First-principles data

compound, space group, system, theory, volume [Å³/atom]
La2Cd6SiGe, Amm2, -, hybrid DFT (HSE06), 23.8
AuAlTe2, I-42d, -, DFT (r2SCAN), 30.0
CdZn4O5, I4/mmm, -, DFT-PBEsol, 10.5
Cd4S2SeTe, P3m1, -, DFT (r2SCAN), 28.4
LaMnSiN, P4/nmm, -3.6% uniaxial strain along [001], DFT (LDA), 14.7
PbSn2MgTe4, Pmm2, -, DFT (r2SCAN), 31.7
MgZrPdCd, F-43m, -, PET-OMat-S (machine-learned potential), 19.2
Ba2Zn2Se3S, Pm, -, DFT-PBEsol, 33.3
Sn3PtS6Se2, C2/m, -, rev-vdW-DF2, 22.5
NbPt4Se8Te2, P3m1, -, optPBE-vdW, 23.9
K2TlPO4, Imm2, -0.75% biaxial strain in the (001) plane, DFT (r2SCAN), 17.0
LuNiF5, C2/c, -, PET-OMat-S (machine-learned potential), 14.0